Computed values

Zn at the fcc Cu Σ7(111) twist grain boundary, 1 solute atom per 1.16 nm²; DFT-PBEsol (remark: the same calculation in r2SCAN missed its lab check); solute binding energy at the most stable site relative to a substitutional site in bulk Cu, negative if bound: -0.07 eV